Relaxed structures from a DFT study of the gas-phase silylation VOCl3 + SiH2Cl2 → VO(SiHCl2)Cl2 + HCl

They can include metastable forms and fragments. Learned potentials proposed many of the starting structures.

A free molecule (4 Cl, 1 H, 1 O, 1 Si and 1 V atoms, singlet), relaxed in ωB97X-D3(BJ):
8
pbc="F F F"
V 1.141 0.256 -0.761
Cl 1.98 -1.666 -0.339
Cl 1.524 2.124 0.201
Cl -2.213 1.244 0.195
Si -0.898 -0.28 0.451
H -1.492 -1.53 -0.055
Cl -0.438 -0.486 2.421
O 0.395 0.338 -2.112
